Calculated properties

- Zr3GaSe [Cmcm, No. 63]: DFT (PBEsol) transverse speed of sound in a polycrystal 2.223 km/s, elastic Debye temperature 272.4 K